MoCl5/SiCl4/H2 thermal ALD of Mo3Si (dosed in that order) on Si-terminated Mo3Si(110), doses: 10 Pa for 2 s then 100 Pa for 10 s then 100 Pa for 10 s, with 5 s purges by a mean-field microkinetic model on rev-vdW-DF2 (worse than guessing on published processes) (remark: this model missed its lab check; etching; that may be false, as this functional puts deposition too far uphill; the amount may depend on the film's assumed reach) -> net Mo atom uptake per ALD cycle at 400 °C -9.8 atoms/nm², net Si atom uptake per ALD cycle at 400 °C -3.3 atoms/nm²
surface decomposition of CH3NCH2* to CH3NCH* + H* on the Si termination of NbSi2(10-12) by rev-vdW-DF2 (remark: not checked against measurements) -> reaction energy at infinite separation of the adsorbed species -0.11 eV
amorphous In-Ga-Zn-O (In:Ga:Zn = 2:1:2), O atom (bonded to 2 In, 1 Ga and 1 Zn; 3.56 Å from the defect) at interstitial H (charge -1; as a hydroxyl; nearest metals Zn at 2.5 Å, In at 2.7 Å, Ga at 2.7 Å, Ga at 2.9 Å and Ga at 3.0 Å) by DFT-r2SCAN (remark: not checked against measurements; a learned potential made the glass; it may ionize in a larger cell; metals trap two of the electrons, and in HSE06 such forms are almost never as stable as charge +1; includes a lasting rearrangement of the glass; without the cell's charged background, about 0.2 eV higher per unit of positive charge; with the core hole its sign may differ) -> initial-state chemical shift of the O 1s binding energy from its mean in the defect-free film 0.26 eV, initial-state chemical shift of the O 1s XPS binding energy from the same atom's defect-free value 0.46 eV
an extra Bi atom in amorphous Al2O3, charge +1, Fermi level at mid-gap, mean over cells' lowest sites by HSE06 on r2SCAN geometries (remark: not checked against measurements; a learned potential made the glass) -> dissolution energy with respect to a free Bi atom 0.44 eV
amorphous In-Ga-Zn-O (In:Ga:Zn = 4:2:3), O atom (bonded to 1 Ga and 2 Zn; to 1 Ga and 3 Zn without the defect; 3.33 Å from the defect) at an O vacancy (charge +2; the missing O was bonded to 1 In, 2 Ga and 1 Zn; nearest metals In at 2.2 Å, Ga at 2.2 Å, Ga at 2.4 Å, Zn at 3.1 Å and Ga at 3.2 Å) by HSE06 on r2SCAN geometries (remark: such values missed their lab check; a learned potential made the glass; the structure isn't a minimum in HSE06) -> ¹⁷O NMR quadrupolar coupling parameter C_Q 4.18 MHz
interstitial C at the metastable form of the coincidence interface of Al-terminated θ-CuAl2(001) with N-terminated WC-type TaN(0001), one solute atom per 1.08 nm², matched at 3:15 surface cells, rotated by 15°, TaN strained by 0.1% and -3.7% by RPBE (remark: the same calculation in r2SCAN missed its lab check; an idealized interface, with no sites tried inside the TaN; the clean interface may be only metastable; a lower structure may exist; the fracture surfaces are metastable; a lower, rearranged form isn't counted; the conductor would break within itself first) -> Rice-Wang embrittlement energy per solute atom, signed negative for embrittlers and positive for cohesion enhancers, solute ending up on the TaN fracture surface 0.38 eV
fragmentation of a C6 chain adsorbed on Mo(110) into surface-bound CCCCC and an adsorbed carbon monomer, chain-C6: a chain of bare carbon atoms by r2SCAN+rVV10//rev-vdW-DF2 (remark: not checked against measurements) -> reaction energy at infinite separation of the adsorbed species -0.07 eV
wurtzite AlN with Be on 4.17% of the cation sites and Si on 4.17% of the cation sites, stress-free, one quasi-random Al44Be2Si2N48 cell by r2SCAN+rVV10 -> ECN(N) 4.0, average bond length of N 1.876 Å
TiSi2 (Fddd), O trapped at a vacancy of Si by r2SCAN+rVV10 on rescaled r2SCAN geometries (remark: not checked against measurements) -> base-10 logarithm of the number of vacancies per host atom needed to bind half of the oxygen atoms at 100 °C -27.9, base-10 logarithm of the number of vacancies per host atom needed to bind half of the oxygen atoms at 400 °C -15.5, base-10 logarithm of the number of vacancies per host atom needed to bind half of the oxygen atoms at 800 °C -9.8
clean Pt(111), ordered monolayer of the thiol C18H38S (R-SH → RS* + ½ H2, R = octadecyl), 4.28 molecules per nm², 2 per cell by rev-vdW-DF2 (remark: this kind of calculation missed its lab check; such changes were mostly too negative) -> work-function modification Δϕ due to the coating -2.26 eV
TaF5/Al(CH3)3/H2 thermal ALD of Al3Ta (dosed in that order) on Al-terminated Al3Ta(110), doses: 10 Pa for 2 s then 100 Pa for 10 s then 100 Pa for 10 s, with 5 s purges by a mean-field microkinetic model on r2SCAN+rVV10//rev-vdW-DF2 (worse than guessing on published processes) (remark: this model missed its lab check; saturation is unsure, as dense layers rebuild the surface; no growth of Al3Ta; that may be false, as this functional puts deposition too far uphill; not yet steady) -> net Al atom uptake per ALD cycle at 100 °C -0.056 atoms/nm², net Ta atom uptake per ALD cycle at 100 °C 0.035 atoms/nm²
bare (100) face of TiN, reaction Ru(tmm)(CO)3 → Ru(tmm)(CO)2* + CO* (Ru(tmm)(CO)3 = tricarbonyl(trimethylenemethane)ruthenium) at a full inhibitor layer of trichloro(propyl)silane (bound by Si(nPr)Cl3 → SiC3H7Cl2* + Cl*; 1.7 per nm²), 1.78 nm² cell by optB88-vdW//r2SCAN+rVV10 (remark: not checked against measurements; from a constrained structure, not a true saddle) -> ΔE‡ relative to the separated reactants 0.30 eV, surface reaction barrier starting from the adsorbed state 1.50 eV, shift of the transition-state energy by the inhibitor, inhibited less uninhibited surface, each at its best site 0.87 eV
gas-phase dissociative ionization e⁻ + SiH3(StBu) → SiH2(StBu) + H⁺ + 2 e⁻ by B2GP-PLYP-D3(BJ)//ωB97X-D3(BJ) (remark: not checked against measurements) -> thermochemical threshold Eth(0 K) 17.26 eV
α-quartz SiO2 (P3221), C on Si's site next to interstitial K, charge +1, C1 symmetry, local vibrational mode: the 2nd highest of 4, in a phonon gap by PBEsol at r2SCAN's lattice (remark: its lab check passed, but had no case like this; may depend on the cell's size and k-points) -> ν_harm 955 cm^-1
antipolar orthorhombic (Pbca) Hf0.5Zr0.5O2 with Yb on 18.8% of the cation sites and compensating vacancies on 4.69% of the O sites, stress-free, one quasi-random Hf13Zr13Yb6O61 cell by r2SCAN+rVV10 (remark: a more distorted form of the stress-free antipolar phase is lower) -> ECN(O) 3.4, average bond length of O 2.151 Å
O vacancy in a stack of monoclinic HfO2(001) sandwiched between TaN(001) electrodes, 2.0 Å from the electrode's outer plane at interface 1, at a site bonded to 2 Hf + 1 Ta, 7.5×10¹³ per cm² by DFT-r2SCAN (remark: one site in one model; the defect moves or rebonds away from this site) -> Bader electron transfer from the defect to the electrode 1.25, shortest distance between Hf atoms across the vacancy 3.18 Å
amorphous In-Ga-Zn-O (In:Ga:Zn = 5:1:6), O atom (bonded to 4 In; 3.22 Å from the defect) at interstitial H (charge -1; as H on metal; nearest metals Zn at 1.7 Å, Zn at 1.7 Å, Zn at 1.8 Å, In at 2.9 Å and Zn at 3.3 Å) by HSE06 on r2SCAN geometries (remark: such values missed their lab check; a learned potential made the glass; usually not the lowest form at this charge; includes a lasting rearrangement of the glass) -> ¹⁷O NMR quadrupolar coupling parameter C_Q -1.25 MHz
SrTiO3 glass, reaction Ti-O + H2O → Ti-OH + H-O of one molecule with one Ti-O bond, at one 1.8 Å bond picked for a low transition state, with the attacked Ti bonded to 5 O, and the leaving O to 1 Ti and 3 Sr at angles of 100°, 100° and 106° to the bond by r2SCAN+rVV10 (remark: a learned potential made the glass; other bonds change too; rough, as the saddle's unstable mode wasn't resolved; the attacked bond doesn't fully break; a higher saddle may lie on the way) -> change in zero-point energy from the isolated gas molecule and empty glass to the transition state 0.09 eV
clean Cu(111), reaction HfCp(NMe2)3 → Hf(C5H5)(NMe2)2* + NMe2* (HfCp(NMe2)3 = (cyclopentadienyl)tris(dimethylamido)hafnium) at a full inhibitor layer of 1,3-dimethylimidazol-2-ylidene (bound by IMe → C5H7N2* + ½ H2; 3.4 per nm²), 1.48 nm² cell, gas at 10 Pa by transition-state theory on r2SCAN+rVV10 (remark: not checked against measurements; a surface atom is drawn up, over an unknown barrier; from a constrained structure, not a true saddle; the final products' energy is unknown; with estimated vibrations) -> log10 of the site-normalised net rate (s⁻¹) at 150 °C, parallel reactions not considered -41.0, log10 of the site-normalised net rate (s⁻¹) at 250 °C, parallel reactions not considered -34.2, log10 of the site-normalised net rate (s⁻¹) at 350 °C, parallel reactions not considered -29.6
beta-Si3N4 (P63/m), Re on Si's site, net spin 2 μB at charge -5 and 1 μB at charge -6 by DFT-r2SCAN (remark: an unsure charge correction; such values missed their lab check) -> emission bandwidth at 0 K for hole capture by a center of charge -6 0.49 eV
zinc-blende GeSi, germanium-site tungsten (W_Ge), ordered model, neutral, 2 unpaired electrons, 1e20 defects/cm³ by PBEsol (partly with r2SCAN force constants) + T-matrix and Boltzmann transport (remark: the same calculation in r2SCAN missed its lab check; leaves out scattering by the defect's spin or reorientation; from a small supercell, whose images affect the defect strongly; the real, disordered material conducts heat much less well) -> average inverse relaxation time for phonon-defect scattering at 0.5 THz 0.066 ns⁻¹, average inverse relaxation time for phonon-defect scattering at 1 THz 1.4 ns⁻¹, average inverse relaxation time for phonon-defect scattering at 1.5 THz 16 ns⁻¹, average inverse relaxation time for phonon-defect scattering at 2 THz 200 ns⁻¹, average inverse relaxation time for phonon-defect scattering at 3 THz 81 ns⁻¹, average inverse relaxation time for phonon-defect scattering at 4 THz 65 ns⁻¹
interstitial hydrogen in amorphous indium zinc oxide (In:Zn = 1:2), charge -1, as a hydroxyl whose O is bonded to Zn at 1.99 Å, In at 2.17 Å, In at 2.30 Å, with the next O 1.52 Å from H by DFT-r2SCAN (remark: a learned potential made the glass; this method's wavenumbers just missed their lab check) -> harmonic O-H stretching frequency 2540 cm^-1, d(O–H) 1.025 Å, q_Bader(H) 0.62 e
dissociative electron attachment to gas-phase MoF3Cl2 yielding MoF3Cl⁻ + Cl by ωB97M-V//ωB97X-D3(BJ) (remark: not checked against measurements) -> thermochemical threshold Eth(0 K) -0.19 eV
CHOH* → CH* + OH* on Al-terminated Al3Ti(110) by harmonic transition-state theory on RPBE//rev-vdW-DF2 -> log10(kf/s⁻¹) at 200 °C 12.9, log10(kf/s⁻¹) at 300 °C 12.9, log10(kf/s⁻¹) at 400 °C 12.9, log10 of the reverse rate constant in s⁻¹ at 300 °C, per site at unit coverages -3.3
clean W(110), tricarbonyl(trimethylenemethane)ruthenium adsorbed on a full inhibitor layer of (dimethylamino)trimethylsilane (bound by SiMe3(NMe2) → SiC5H14N* + ½ H2; 2.0 per nm²), 1.48 nm² cell, gas at 10 Pa by transition-state theory on rev-vdW-DF2//r2SCAN+rVV10 (remark: not checked against measurements; it binds more strongly between the inhibitors; with estimated vibrations) -> log10(θ) at adsorption-desorption equilibrium for the intact molecule, 250 °C, reactions ignored -11.7
LaNi2Al3 (Cmcm, orthorhombic), r2SCAN structure, axes c < b < a by DFT-HSE06 -> resistivity–mean free path product for transport along a, constant-λ approximation 16.0 ×10⁻¹⁶ Ω m², (ρ₀λ)_b, constant mean free path 20.2 ×10⁻¹⁶ Ω m², resistivity–mean free path product for transport along c, constant-λ approximation 24.1 ×10⁻¹⁶ Ω m², constant-mean-free-path ρλ (harmonic mean over the three principal axes) 19.6 ×10⁻¹⁶ Ω m²
monoclinic zirconium dioxide (P21/c, monoclinic), oxygen-site tellurium (Te_O), on the O site with 4 Zr neighbours at a mean 2.21 Å, net spin 1 μB at charge +5 and 0 μB at charge +4, in a metastable form at charge +4 by DD-r2SCAN (remark: it has rearranged away from the named sites; one charge is never the lowest (negative U); an unsure charge correction; such values missed their lab check) -> Eem for electron capture at q = +5 (vertical, if radiative) 3.39 eV, vertical optical ionization energy, electron to the conduction band, initial charge state +4 5.24 eV
isolated slab with 8 metal-atom layers built from bulk ferroelectric Pca21 HfO2 in the (100) orientation, polar axis c, with 2 H2O taken up on each face per 25 Å² cell by r2SCAN+rVV10 (remark: not checked against measurements) -> mean surface M–(μ_2-O) bond distance 2.01 Å, average q_Bader of surface O bound to 2 cations -1.26 e, mean surface M–(μ_3-O) bond distance 2.12 Å, average q_Bader of surface O bound to 3 cations -1.33 e, average M–OH bond length for surface OH coordinated to 2 cations 2.19 Å, avg. OH Bader charge (at the surface, bound to 2 cations) -0.70 e
wurtzite AlN with B on 4.17% of the cation sites, (0001) film at -1% biaxial strain, one quasi-random Al46B2N48 cell by DFT (LDA) (remark: not checked against measurements) -> static dielectric constant perpendicular to c at fixed strain 8.07, static dielectric constant parallel to c at constant strain, ε∥^S 9.49
gaseous RuF3(NH2), name: amidotrifluororuthenium by r2SCAN-D4//ωB97X-D3(BJ) (remark: not checked against measurements) -> anion vertical detachment energy 3.21 eV
wurtzite Al0.67Sc0.33N with Zn on 12.5% of the cation sites and compensating vacancies on 4.17% of the N sites, stress-free, one quasi-random Al26Sc16Zn6N46 cell by r2SCAN+rVV10 (remark: this method missed its lab check) -> ion-clamped dielectric constant perpendicular to c 5.27, ε∞,∥ 5.63
EtCp(ads) → cyclo[C(CHCH3)CHCHCHCH](ads) + H(ads) on Rh(111) by r2SCAN+rVV10//rev-vdW-DF2 (remark: the same calculation in rev-vdW-DF2 missed its lab check; the slab's lower magnetic state isn't used) -> Ea from the adsorbed reactant 0.31 eV